Compound	Space group	Case	Functional	Remark	Spin polarisation near the Fermi level [%]	max. atomic spin moment m_s [Bohr magnetons]
Ca2RuSnO6	P4/mmm	on the lattice of Pb2RuSnO6	PBEsol	doubtful	-35.48	1.330